Simulation summary

Compound & Symmetry & Functional & Result \\
\hline
K2LaNpO6 & Fm-3m & HSE06 & theoretical band-gap energy 3.16 eV \\
orthorhombic GaScZn$_2$ & Cmcm & r2SCAN & worst-axis ρ$_{0λ}$ 37.1 ×10⁻¹⁶ Ω m² \\
monoclinic C$_{20}$H$_{12}$Cl$_4$N$_2$ & P2$_1$/c & r²SCAN+rVV10 & conduction-band effective mass normal to the (001) plane 3.4 m_e; effective electron mass in the a direction 5.2 m_e; electron effective mass along [010] 8.4 m_e \\
hexagonal Ni$_3$ScSi$_2$ & P6/mmm & r2SCAN & reflectivity at 450 nm 43 %; reflectivity at 550 nm 43 %; reflectivity at 633 nm 44 %; reflectivity at 650 nm 45 % \\
Zr10Si3Sb3 & P-62m & r2SCAN & electric field gradient V$_{zz}$ at Si 2.63 ×10²¹ V/m²; asymmetry parameter of the electric field gradient at Si 0.87; electric field gradient V$_{zz}$ at Sb 10.5 ×10²¹ V/m²; asymmetry parameter of the electric field gradient at Sb 0.97; abs(C$_Q$) for Sb 138 MHz; highest Sb NQR frequency 36.6 MHz \\
orthorhombic B$_4$ReTb & Pbam & r2SCAN & Tb 5d PDOS at E$_F$ (states/eV/Tb atom) 0.25; Re 5d PDOS at E$_F$ (states/eV/Re atom) 0.87; B 2p PDOS at E$_F$ (states/eV/B atom) 0.083 \\
orthorhombic AgSe$_4$Sn$_3$ & Cmmm & r²SCAN+rVV10 & centre of gravity of the occupied Se 4p states with respect to the Fermi energy -3.37 eV \\
tetragonal Br$_4$HgRa & I4$_1$/amd & HSE06 & theoretical band-gap energy 3.46 eV \\